crystal & symmetry & case & method & remark & diffusion barrier along [100] without ZPE correction [eV] & migration energy E_m along [100] including r2SCAN ZPE [eV] \\
\hline
ZrSi2 (zirconium disilicide) & Cmcm & argon hopping between interstitial positions, at the energy minimum Ar displaces one Si atom and sits on its lattice site & RPBE on rescaled r²SCAN geometries & not checked against measurements; the small cell strains the saddle, raising its energy; reaching this path from the most stable site may cost more & 0.70 & 0.69 \\